adsorbate-free amorphous HfO2, reaction Mo(CO)6 → MoC6O6* (in which its C bonds to the surface's O), 1.19 nm² cell, gas at 10 Pa by transition-state theory on rev-vdW-DF2//r2SCAN+rVV10 (remark: this method missed its lab check on sticking probabilities; one patch of a glass that a learned potential made) -> log10 k_fwd (k_fwd in s⁻¹, adsorbed reactant) at 250 °C 8.4